Simulation summary

[r2SCAN] hollandite BaRu6O12 (P4/n): rms displacement along one axis at 0 K (Ba) = 0.041 Å, rms displacement along one axis at 0 K (Ru) = 0.030 Å, rms displacement along one axis at 0 K (O) = 0.052 Å
[r2SCAN+U] monoclinic Sr3TiV2O9 (C2): rms displacement along one axis at 0 K (Sr) = 0.040 Å, rms displacement along one axis at 0 K (Ti) = 0.037 Å, rms displacement along one axis at 0 K (V) = 0.036 Å, rms displacement along one axis at 0 K (O) = 0.059 Å
[r2SCAN] monoclinic potassium chlorate (P2_1/m): rms displacement along one axis at 0 K (K) = 0.066 Å, rms displacement along one axis at 0 K (Cl) = 0.058 Å, rms displacement along one axis at 0 K (O) = 0.081 Å
[r2SCAN] tetragonal Zr3Cu4Si6 (I4/mmm): rms displacement along one axis at 0 K (Zr) = 0.034 Å, rms displacement along one axis at 0 K (Cu) = 0.041 Å, rms displacement along one axis at 0 K (Si) = 0.048 Å
[r2SCAN] Nb2Se (C2/m): rms displacement along one axis at 0 K (Nb) = 0.035 Å, rms displacement along one axis at 0 K (Se) = 0.038 Å
[r2SCAN] orthorhombic Cu2GeS3 (copper germanium sulfide) (Cmc2_1): rms displacement along one axis at 0 K (Cu) = 0.052 Å, rms displacement along one axis at 0 K (Ge) = 0.041 Å, rms displacement along one axis at 0 K (S) = 0.050 Å
[r2SCAN+U] rhombohedral Ba4CaMn2MoO12 (R3m): rms displacement along one axis at 0 K (Ba) = 0.039 Å, rms displacement along one axis at 0 K (Ca) = 0.042 Å, rms displacement along one axis at 0 K (Mn) = 0.037 Å, rms displacement along one axis at 0 K (Mo) = 0.033 Å, rms displacement along one axis at 0 K (O) = 0.063 Å
[r2SCAN+U] NiGa2O4 (Imma): rms displacement along one axis at 0 K (Ni) = 0.037 Å, rms displacement along one axis at 0 K (Ga) = 0.035 Å, rms displacement along one axis at 0 K (O) = 0.050 Å
[r2SCAN] tetragonal Ba2Cu3O4F2 (I4/mmm): rms displacement along one axis at 0 K (Ba) = 0.040 Å, rms displacement along one axis at 0 K (Cu) = 0.042 Å, rms displacement along one axis at 0 K (O) = 0.065 Å, rms displacement along one axis at 0 K (F) = 0.078 Å
[r2SCAN+rVV10] orthorhombic BaSrMgBi2 (Cmc2_1): rms displacement along one axis at 0 K (Ba) = 0.045 Å, rms displacement along one axis at 0 K (Sr) = 0.046 Å, rms displacement along one axis at 0 K (Mg) = 0.063 Å, rms displacement along one axis at 0 K (Bi) = 0.037 Å
[r2SCAN+rVV10] SrLaAsSe (R3m): rms displacement along one axis at 0 K (Sr) = 0.043 Å, rms displacement along one axis at 0 K (La) = 0.036 Å, rms displacement along one axis at 0 K (As) = 0.042 Å, rms displacement along one axis at 0 K (Se) = 0.044 Å
[r2SCAN] orthorhombic SrZr4N6 (Cmcm): rms displacement along one axis at 0 K (Sr) = 0.037 Å, rms displacement along one axis at 0 K (Zr) = 0.033 Å, rms displacement along one axis at 0 K (N) = 0.053 Å
[r2SCAN] cubic SrSc2O4 (strontium scandate) (Fd-3m): rms displacement along one axis at 0 K (Sr) = 0.039 Å, rms displacement along one axis at 0 K (Sc) = 0.042 Å, rms displacement along one axis at 0 K (O) = 0.056 Å
[r2SCAN] orthorhombic Ba4PtTi2O10 (Cmce): rms displacement along one axis at 0 K (Ba) = 0.038 Å, rms displacement along one axis at 0 K (Pt) = 0.027 Å, rms displacement along one axis at 0 K (Ti) = 0.038 Å, rms displacement along one axis at 0 K (O) = 0.060 Å
[r2SCAN+U] rhombohedral Mg3Ni5O8 (R-3m): rms displacement along one axis at 0 K (Mg) = 0.047 Å, rms displacement along one axis at 0 K (Ni) = 0.037 Å, rms displacement along one axis at 0 K (O) = 0.052 Å
[r2SCAN] trigonal ZnTa2O6 (zinc tantalate) (P321): rms displacement along one axis at 0 K (Zn) = 0.042 Å, rms displacement along one axis at 0 K (Ta) = 0.027 Å, rms displacement along one axis at 0 K (O) = 0.053 Å
[r2SCAN] monoclinic AuSiAs (C2): rms displacement along one axis at 0 K (Au) = 0.032 Å, rms displacement along one axis at 0 K (Si) = 0.047 Å, rms displacement along one axis at 0 K (As) = 0.038 Å
[r2SCAN+rVV10] MnGaAlSe4 (I-4): rms displacement along one axis at 0 K (Mn) = 0.051 Å, rms displacement along one axis at 0 K (Ga) = 0.044 Å, rms displacement along one axis at 0 K (Al) = 0.053 Å, rms displacement along one axis at 0 K (Se) = 0.045 Å
[r2SCAN] tetragonal KBS2O8 (P4/ncc): rms displacement along one axis at 0 K (K) = 0.064 Å, rms displacement along one axis at 0 K (B) = 0.055 Å, rms displacement along one axis at 0 K (S) = 0.044 Å, rms displacement along one axis at 0 K (O) = 0.062 Å
[r2SCAN] hexagonal Cs2SnGe3O9 (P6_3/m): rms displacement along one axis at 0 K (Cs) = 0.044 Å, rms displacement along one axis at 0 K (Sn) = 0.031 Å, rms displacement along one axis at 0 K (Ge) = 0.036 Å, rms displacement along one axis at 0 K (O) = 0.063 Å
[r2SCAN+rVV10] Ag2InAlTe4 (I-4): rms displacement along one axis at 0 K (Ag) = 0.054 Å, rms displacement along one axis at 0 K (In) = 0.044 Å, rms displacement along one axis at 0 K (Al) = 0.056 Å, rms displacement along one axis at 0 K (Te) = 0.043 Å
[r2SCAN] monoclinic Na3BN2 (P2_1/c): rms displacement along one axis at 0 K (Na) = 0.066 Å, rms displacement along one axis at 0 K (B) = 0.060 Å, rms displacement along one axis at 0 K (N) = 0.066 Å
[r2SCAN+rVV10] orthorhombic BaSm2S4 (Pnma): rms displacement along one axis at 0 K (Ba) = 0.039 Å, rms displacement along one axis at 0 K (Sm) = 0.036 Å, rms displacement along one axis at 0 K (S) = 0.052 Å
[r2SCAN] Gd3Sb5O12 (I-43m): rms displacement along one axis at 0 K (Gd) = 0.033 Å, rms displacement along one axis at 0 K (Sb) = 0.034 Å, rms displacement along one axis at 0 K (O) = 0.059 Å
[r2SCAN+rVV10] ReO3Cl (P21/c): rms displacement along one axis at 0 K (Re) = 0.041 Å, rms displacement along one axis at 0 K (O) = 0.072 Å, rms displacement along one axis at 0 K (Cl) = 0.065 Å
[r2SCAN] cubic Ba6CeO8 (Fm-3m): rms displacement along one axis at 0 K (Ba) = 0.040 Å, rms displacement along one axis at 0 K (Ce) = 0.031 Å, rms displacement along one axis at 0 K (O) = 0.067 Å
[r2SCAN] keutschite (AgCu2AsS4): rms displacement along one axis at 0 K (Ag) = 0.053 Å, rms displacement along one axis at 0 K (Cu) = 0.055 Å, rms displacement along one axis at 0 K (As) = 0.040 Å, rms displacement along one axis at 0 K (S) = 0.053 Å
[r2SCAN+rVV10] TlGdSe2 (R-3m): rms displacement along one axis at 0 K (Tl) = 0.045 Å, rms displacement along one axis at 0 K (Gd) = 0.036 Å, rms displacement along one axis at 0 K (Se) = 0.044 Å
[r2SCAN+rVV10] orthorhombic RbAuS (Cmcm): rms displacement along one axis at 0 K (Rb) = 0.056 Å, rms displacement along one axis at 0 K (Au) = 0.042 Å, rms displacement along one axis at 0 K (S) = 0.059 Å
[r2SCAN] Ti2Ni-type Mg2Pd: rms displacement along one axis at 0 K (Mg) = 0.060 Å, rms displacement along one axis at 0 K (Pd) = 0.042 Å
[r2SCAN] orthorhombic Y3Pd2Si3 (Cmcm): rms displacement along one axis at 0 K (Y) = 0.038 Å, rms displacement along one axis at 0 K (Pd) = 0.040 Å, rms displacement along one axis at 0 K (Si) = 0.051 Å
[r2SCAN] orthorhombic Sc2SeS2 (Immm): rms displacement along one axis at 0 K (Sc) = 0.047 Å, rms displacement along one axis at 0 K (Se) = 0.048 Å, rms displacement along one axis at 0 K (S) = 0.050 Å